stannite Cu₂CdSiTe₄ (space group #121), rhenium on the cadmium site (Re_Cd), 1/4 substitution; DFT-r2SCAN (remark: doubtful: the k-mesh, or the interpolation on it, may be too coarse); mean distance from the doped site to its 4 nearest neighbours: 2.593 Å; change in volume per atom: -1.300 %
ScInO₃ (space group #146), phosphorus on the oxygen site (P_O) (site 2 of 2), 1/24 substitution; DFT-r2SCAN (remark: doubtful: the result may have an error that comes from the set-up or the analysis); mean distance from the doped site to its 4 nearest neighbours: 2.551 Å
Cd₂GeAs₄ (space group #62), manganese on the arsenic site (Mn_As) (4-fold site), 1/16 substitution; DFT-r2SCAN; mean distance from the doped site to its 4 nearest neighbours: 2.615 Å; change in volume per atom: -2.429 %
InS (space group Pnnm), Te substituting for In, 25% Te; DFT-r2SCAN; mean distance from the doped site to its 4 nearest neighbours: 2.732 Å; change in volume per atom: -6.127 %
molybdite (MoO₃), lithium on the molybdenum site (Li_Mo), 12.5% Li-doped; r2SCAN+rVV10; mean distance from the doped site to its 4 nearest neighbours: 2.027 Å; change in volume per atom: 7.511 %
SrBi₂O₄ (space group #12), zirconium on the bismuth site (Zr_Bi) (site 2 of 2), 1/8 substitution; r2SCAN+D3(BJ); mean distance from the doped site to its 4 nearest neighbours: 2.021 Å; change in volume per atom: -2.830 %
Ni₂Mo₃O₈ (space group #186), silicon on the oxygen site (Si_O) (next to 2 Mo and 2 Ni), 1/16 substitution; DFT-r2SCAN (remark: doubtful); mean distance from the doped site to its 4 nearest neighbours: 1.803 Å; change in volume per atom: 1.629 %
Rh2O3(II)-type Al₂O₃, hydrogen on the oxygen site (H_O) (site 1 of 2), 1/24 substitution; DFT-HSE06 (remark: doubtful: a label or description may not fit the structure that was computed); mean distance from the doped site to its 4 nearest neighbours: 1.970 Å
CuBC₄N₄ (space group #215), gold on the boron site (Au_B), 1/4 substitution; DFT-r2SCAN; mean distance from the doped site to its 4 nearest neighbours: 1.991 Å; change in volume per atom: 2.021 %
KAlS₂ (space group #5), tin on the aluminum site (Sn_Al) (site 2 of 2), 1/8 substitution; DFT-r2SCAN; mean distance from the doped site to its 4 nearest neighbours: 2.555 Å; change in volume per atom: -0.970 %
LaCoAs₂ (space group #12), copper on the cobalt site (Cu_Co), 1/8 substitution; DFT-r2SCAN; mean distance from the doped site to its 4 nearest neighbours: 2.455 Å
MgZn3S2Te2 (space group P3m1), Al substituting for Mg (next to 3 S and 1 Te), 1 in 6; DFT-r2SCAN (remark: doubtful: the k-mesh, or the interpolation on it, may be too coarse); mean distance from the doped site to its 4 nearest neighbours: 2.436 Å